[r²SCAN] amorphous InGaZnO4 of low density (4.75 g/cm³), In atom (with a share of the trapped electrons; neighbours O at 2.01, 2.19 and 2.31 Å; nearest metal In at 2.72 Å; 2.7 Å from the defect) at interstitial H (charge -1; as a hydroxyl; nearest metals Zn at 2.6 Å, Zn at 2.6 Å, In at 2.7 Å, Ga at 2.8 Å and Ga at 3.1 Å) (remark: such values missed their lab check, which had only other elements; a learned potential made the glass; metals trap two of the electrons, and in HSE06 such forms are almost never as stable as charge +1): ¹¹⁵In C_Q = -485 MHz, EFG tensor asymmetry = 0.47